Calculated properties

ScSeS (space group P-1), (110) surface, 11.5 Å film by DFT-LDA → valence band maximum below the vacuum level 5.90 eV
ScPb₂BiO₆ (010) surface (space group P2₁/c, monoclinic), film 8.8 angstroms in thickness by HISS+SOC → valence band maximum below the vacuum level 6.98 eV
Ba4PbAt4, (001) film, about 11 Å thick (on the ordered crystal's own axes), with I for the outermost At by HSE06 hybrid DFT → valence band maximum below the vacuum level 3.24 eV
NaSrBi, (10-10) film, about 7 Å thick (on the ordered crystal's own axes), with Ba for the outermost Sr by EV93 → valence band maximum below the vacuum level 2.47 eV
CaLaAgTe₃ (010) surface (space group P2₁/m, monoclinic), film 6.5 angstroms in thickness by HSE06 hybrid DFT → valence band maximum below the vacuum level 4.93 eV
Ag₂TeI₄ (100) surface (space group I4/m, tetragonal), film 12.0 angstroms in thickness by DFT (PBEsol) → valence band maximum below the vacuum level 5.97 eV
NiBi₂F₈, two-dimensional (2D) nanosheet by DFT (PBEsol) → valence band maximum below the vacuum level 6.96 eV
K2NiF4-type barium orthostannate (100) surface, film 8.3 angstroms in thickness by r2SCAN meta-GGA → valence band maximum below the vacuum level 4.18 eV
GaS₂ (space group P1̄, triclinic), two-dimensional (2D) nanosheet, 1 layer thick by vdW-DF-cx → valence band maximum below the vacuum level 4.81 eV
Ag2TeS (space group Cmc21), (110) surface, 4.1 Å film by sX-LDA (remark: doubtful: this k-mesh is coarse for a metal) → valence band maximum below the vacuum level 5.82 eV
InClBr₂ (space group P1, triclinic), two-dimensional (2D) nanosheet, 1 layer thick by HSE06+D3 → valence band maximum below the vacuum level 8.34 eV
MgZn₄Se₄Te (010) surface (space group Imm2, orthorhombic), film 4.1 angstroms in thickness by r2SCAN+D3(BJ)-ATM → valence band maximum below the vacuum level 5.72 eV
strontium orthosilicate (010) surface (space group Fddd, orthorhombic), film 5.1 angstroms in thickness by HSE06 hybrid DFT → valence band maximum below the vacuum level 6.02 eV
Y₃Sc₂InN₆ (100) surface (space group C2/m, monoclinic), film 5.0 angstroms in thickness by HSE06 hybrid DFT → valence band maximum below the vacuum level 3.08 eV
α-calcium fluoride (311) surface, film 21.2 angstroms in thickness by vdW-DF3-opt2 → valence band maximum below the vacuum level 7.58 eV [experiment: CaF2 (Fm-3m): ionisation energy = 11.96 eV (printed as work function, counted from valence band top)]
SrTe₂ (100) surface (space group I4/mcm, tetragonal), film 13.8 angstroms in thickness by r2SCAN+SOC → valence band maximum below the vacuum level 4.74 eV